DFT results

PET-OMat-S (machine-learned potential) run on Ga4P2AsSb [Cm], (010) face, 10.0 Å thick finished: surface energy σ = 0.53 J/m²
DFT-LDA run on CdHgTe2 [P3m1], (11-20) surface, 4.5 Å film finished: surface energy σ = 0.25 J/m²
GGA-PBE run on Mg2SnZn3S3Se3 [P31m], (10-10) surface, 18.1 Å film finished: surface energy σ = 0.19 J/m²
GGA-PBEsol run on BaTl2 [P63/mmc], (11-20) surface, 5.2 Å film finished: surface energy σ = 0.68 J/m²
GGA-PBEsol run on LaAl2Ge2 [P-3m1], (11-20) face, 6.5 Å thick (remark: doubtful: it includes the strain energy of another functional's geometry) finished: surface energy σ = 0.98 J/m²
GGA-PBE run on Sn2SbCl [R-3m], (11-20) face, 9.0 Å thick finished: surface energy σ = 0.27 J/m²
GGA-PBE run on L12 LaPb3 [Pm-3m], (111) face, 11.5 Å thick finished: surface energy σ = 0.47 J/m²
GGA-PBE run on Mg4PdZn [C2/m], (100) face, 20.2 Å thick finished: surface energy σ = 0.74 J/m²